Hf2Ta2NbC5 in R-3m, No. 166, (0001) biaxial strain, ε∥ = +2%, ε⊥ = 0 by DFT (PBEsol) => mean distance to the nearest neighbour 2.271 Å, shortest distance from Hf to its first shell of neighbours 2.305 Å, longest distance from Hf to its first shell of neighbours 2.327 Å
NaBrF2 in R-3m, No. 166, with the lattice vectors of NaIF2 by DFT (PBEsol) => mean distance to the nearest neighbour 2.056 Å, mean distance from the Br site to its 2 nearest neighbours 1.985 Å
double perovskite Ba2MgWO6 in Fm-3m, -4.5% uniaxial strain along [001], other dimensions held by DFT (PBE) => mean distance to the nearest neighbour 2.117 Å, shortest distance from O to its first shell of neighbours 1.913 Å, longest distance from O to its first shell of neighbours 2.140 Å
GeSiN2O in Cc, +1.5% biaxial strain in the (100) plane, other dimensions held by DFT (PBE) => mean distance to the nearest neighbour 1.712 Å, shortest distance from O to its first shell of neighbours 1.638 Å, longest distance from O to its first shell of neighbours 1.783 Å
Mo3ReS6Se2 in P3m1, No. 156, under +1.5% shear between [1-100] and [11-20] by r2SCAN+D3(BJ) => mean distance to the nearest neighbour 2.413 Å, shortest distance from S to its first shell of neighbours 2.359 Å, longest distance from S to its first shell of neighbours 2.415 Å
In2PAs in R3m, No. 160, uniaxial ε_[11-20] = +3%, ε⊥ = 0 by DFT (PBEsol) => mean distance to the nearest neighbour 2.592 Å, shortest distance from In to its first shell of neighbours 2.563 Å, longest distance from In to its first shell of neighbours 2.651 Å
NbWS4 in Cm, No. 8, uniaxial ε_[001] = +2.4%, ε⊥ = 0 by PBE+D3(BJ) => mean distance to the nearest neighbour 2.426 Å, shortest distance from W to its first shell of neighbours 2.419 Å, longest distance from W to its first shell of neighbours 2.427 Å
AlCl3, 2D slab, isotropic in-plane strain of +2% by r2SCAN meta-GGA => mean distance to the nearest neighbour 2.338 Å, height between the outermost atoms 2.636 Å, shortest distance from Cl to its first shell of neighbours 2.338 Å, longest distance from Cl to its first shell of neighbours 2.338 Å